formula	case	theory	remark	result
one Ne atom on free-standing monolayer 1T-HfS2 with one S vacancy in the upper face	saddle-point configuration for penetration	r2SCAN+rVV10	-	pore dilation, mean in-plane movement of the nearest S atoms away from the guest 0.38 angstrom
one Ne atom on free-standing monolayer 1H-MoS2 with two neighbouring S vacancies in the upper face	saddle-point configuration for penetration	r2SCAN+rVV10	bonds of the sheet break open; new bonds form within the sheet	pore dilation, mean in-plane movement of the nearest Mo atoms away from the guest 1.07 angstrom; maximum displacement of the membrane atoms 1.20 angstrom; energy cost of deforming the sheet 5.43 eV; total spin magnetic moment 0.00 Bohr magnetons